Calculated properties

AlHBr adsorbed on W(110) by rev-vdW-DF2 (remark: this method missed its lab check; some starts fell apart, so it may be short-lived) -> ΔEf vs. Al(s) and HBr(g) -3.03 eV
IGZO (P2/m, No. 10), Zn vacancy next to the H interstitial (V_{Zn}–H_{i}), Ga and Zn ordered in rows, charge 0, spin 1/2, about C1 symmetry, nucleus: In with 6 O at 2.14 to 2.24 Å, 3.08 Å from the atom with the most spin by hybrid DFT (HSE06) (remark: this charge is never the stable one) -> e²Qq/h of ¹¹⁵In 184 MHz, quadrupolar asymmetry parameter ηQ 0.69, spin density integrated over the atom's Voronoi cell -0.002 electrons, local s-channel spin population (PAW-sphere projection) -0.001 electrons, Np↑ − Np↓ in the atom's PAW sphere -0.002 electrons
RuAl(110) slab, initially bare, with Cl surface coverage of 8.0 atoms per square nanometre, 1.00 nm² cell by r²SCAN+rVV10 (remark: r2SCAN+rVV10's magnetism here may be an artefact) -> mean net atomic charge (Bader) before modification, surface Ru that gains 2 added Cl neighbours -1.83 e, final-state mean Bader charge of surface ruthenium bonded to 2 added Cl -1.29 e, initial mean bond distance to back-bonded Al neighbours, intact bonds, for surface Ru that takes up 2 added Cl 2.577 Å, avg. Ru-Al back bond length, modified surface, intact bonds, surface Ru with 2 added Cl 2.608 Å
zinc blende SiGe, Si vacancy (V_{Si}), an ordered alloy, charge -3, spin 1/2, about C2v symmetry, nucleus: Ge with 4 Si at 2.40 to 2.41 Å, 4.16 Å from the atom with the most spin, mean of 4 alike by r²SCAN on HSE06 geometries (remark: the isotropic part lacks core polarization) -> a_iso(⁷³Ge) -6.67 MHz, ⁷³Ge axial hyperfine parameter b (defined by A∥ = a + 2b) -1.03 MHz
gas-phase MoOCl4·Si(NH2)(OSiH3)3 reactant adduct prior to conversion into Mo(NHSi(OSiH3)3)(OH)Cl4, singlet; second reactant: a molecular model of an amino group on oxide; surface modeled: silicon oxynitride by r²SCAN-D4//ωB97X-D3(BJ) (remark: not checked against measurements) -> enthalpy relative to the separated reactants at 298 K -54.1 kJ mol⁻¹
amorphous multicomponent oxide with In, Ga and Zn cations in a mole ratio of 10:1:1, O atom (bonded to 3 In and 1 Zn; 3.54 Å from the defect) at interstitial H (charge +1; as a hydroxyl; nearest metals In at 2.5 Å, In at 2.7 Å, Ga at 2.7 Å, In at 2.8 Å and In at 2.9 Å) by DFT (r2SCAN) (remark: such values missed their lab check; a learned potential made the glass; includes a lasting rearrangement of the glass) -> ¹⁷O C_Q -2.26 MHz, ηQ 0.29
rutile titania (P4_2/mnm, No. 136), Fe-for-Ti substitution (Fe_{Ti}), charge -2, spin 2, about D2h symmetry by r²SCAN on HSE06 geometries -> total iron spin population 3.70 electrons, total oxygen spin population 0.30 electrons, total titanium spin population 0.00 electrons
RuSn2 (I4/mcm), r2SCAN structure by r²SCAN + Boltzmann transport with a constant relaxation time (remark: this method missed its lab check on Hall coefficients for a constant mean free path; a component's sign depends on the scattering that is assumed) -> normal Hall coefficient at 295 K (low field along a, negative for n-type conduction) 2.08 ×10⁻¹⁰ m³/C, low-field ordinary Hall coefficient RH at 295 K for B ∥ c 0.791 ×10⁻¹⁰ m³/C, low-field ordinary Hall constant at 295 K, averaged over field directions (positive if hole-like) 1.65 ×10⁻¹⁰ m³/C